DFT results

- hexagonal SrPtZn [P-6m2, hexagonal]: hybrid DFT (HSE06) computed VBM–CBM gap 0.00 eV
- monoclinic SrCa₅O₆ (0 1 0) [C2/m, monoclinic], 15.4 Å thin film: DFT (PBEsol) computed VBM–CBM gap 2.32 eV
- MgAu2Ga [P63/mmc], (10-10) surface, 3.8 Å film: hybrid DFT (HSE06) computed VBM–CBM gap 0.00 eV
- NbWB [Cmcm]: hybrid DFT (HSE06) computed VBM–CBM gap 0.00 eV
- Rb3AuI2 [I4/mmm]: hybrid DFT (HSE06) computed VBM–CBM gap 3.51 eV
- tetragonal MgHfZrZn (1 1 0) [P4mm, tetragonal], 4.4 Å thin film: hybrid DFT (HSE06) computed VBM–CBM gap 0.00 eV
- Ni5SnAs2 [Immm]: DFT (PBEsol) computed VBM–CBM gap 0.00 eV
- NiCu₂Al₂, (010) surface slab, thickness ≈ 7 Å, indexed as {001} in the underlying tetragonal cell: SG4 computed VBM–CBM gap 0.00 eV